DFT results

We ran DFT-r2SCAN on a neutral Ge monovacancy in Si$_{2}$GeSn (P$\bar{4}$m2) (32-atom cell, from the pure elements) and found that its ΔE$_{f}$ is 3.79 eV.